Task: estimate the r2SCAN+rVV10//rev-vdW-DF2 result for the loss of one H atom from adsorbed CH3C(CH2)C(CH3)CH2O to the Ru(10-15) surface, leaving CH3C(CH2)C(CH3)CHO* and H* (remark: not checked against measurements).
Answer: ΔEr (each adsorbed species calculated separately) -0.88 eV

Task: estimate the HSE result for Nb,N-codoped polar orthorhombic HfO2 (Pca2₁) with Nb on 12.5% of cation sites and N on 6.25% of anion sites (zero stress, single Hf28Nb4O60N4 SQS, single domain, axis 1 ∥ long axis, axis 3 ∥ P (fluorite reference)) (remark: not checked against measurements).
Answer: 33 component of the piezoelectric stress tensor e -1.17 C/m2, 31 component of the piezoelectric stress tensor e -2.28 C/m2, 32 component of the piezoelectric stress tensor e -1.55 C/m2, 15 component of the piezoelectric stress tensor e -0.46 C/m2 and 24 component of the piezoelectric stress tensor e 0.60 C/m2

Q: What does HSE06 ΔSCF on r2SCAN+rVV10 geometries give for an F atom (in C5H6F3O2; bonded to C; one of 3 alike) of reacted trifluoroacetylacetone (enol) (turned into C5H6F3O2 (with H from the slab, on Si)) on hydrogen-passivated Si(100)-2×1 surface with a single H on every dimer atom (coverage 0.85 × 10¹⁴ cm⁻²) (remark: its lab check passed, but had no case like this; other products may be lower)?
A: The F 1s XPS peak position on a binding-energy scale zeroed at the adsorbate-free surface's vacuum level and calibrated with one measured line is 692.27 eV.

Q: What does ωB97M-V//ωB97X-D3(BJ) give for gaseous AsH(SMe) (name: hydrido(methanethiolato)arsenic) (remark: not checked against measurements)?
A: The ionization energy (adiabatic) is 7.58 eV.